interstitial O near the interface of amorphous Al2O3 on amorphous InGaZnO4, 2.3 Å into the amorphous InGaZnO4 from interface 1, bonded to 2 O at charge +2, bonded to 2 Ga + 1 Zn at charge -2, Fermi level at the VBM of amorphous InGaZnO4, against O2 molecules
functional: HISS
remark: one site in one model; includes a wider rearrangement of the stack; the defect moves or rebonds away from this site; not converged with the cell's size; not checked against measurements
defect formation energy E_f for q = -2: 4.90 eV

CHC(O)CFO adsorbed on Cu(111)
functional: RPBE//rev-vdW-DF2
remark: the same calculation in rev-vdW-DF2 missed its lab check
formation energy relative to CH₄(g), H₂O(g), HF(g) and H₂(g): 6.96 eV

SiClF adsorbed on Si/Ti-terminated Ti5Si3(0001)
functional: optB88-vdW//rev-vdW-DF2
remark: the same calculation in rev-vdW-DF2 missed its lab check; the program warned about an electronic state
formation energy relative to HF(g), SiH₄(g), HCl(g) and H₂(g): -3.80 eV

CHCC_ads on ruthenium (10-11)
functional: rev-vdW-DF2
remark: this method missed its lab check
energy of formation from CH₄(g) and H₂(g): 2.85 eV

atomic C on O-precovered Ir(211) (3.7 O/nm²), simulation cell of 1.09 nm² in the surface plane
functional: optB88-vdW//rev-vdW-DF2
remark: the same calculation in rev-vdW-DF2 missed its lab check on clean surfaces
energy of formation from CH₄(g) and H₂(g): 1.93 eV
adsorption energy relative to that on the clean surface (positive = destabilized): 0.61 eV

SiCH₃/CoSi₂(111) (Si-terminated, Si precoverage 16.1 nm⁻²), simulation cell of 1.12 nm² in the surface plane
functional: optB88-vdW//rev-vdW-DF2
remark: the same calculation in rev-vdW-DF2 missed its lab check on clean surfaces
formation energy relative to CH₄(g), SiH₄(g) and H₂(g): 0.34 eV
adsorption energy relative to that on the clean surface (positive = destabilized): 0.66 eV

C2 adsorbed on N-terminated ε-TaN(10-11)
functional: r2SCAN+rVV10//rev-vdW-DF2
remark: the same calculation in rev-vdW-DF2 missed its lab check
energy of formation from CH₄(g) and H₂(g): 2.63 eV

interstitial F in amorphous In-Zn-O with an In/Zn atomic ratio of 1/2, averaged over sites, Fermi level at E_C, chemical potential from ½F₂
functional: r2SCAN meta-GGA
remark: a learned potential made the glass; not checked against measurements
E^f (q = -1): -2.94 eV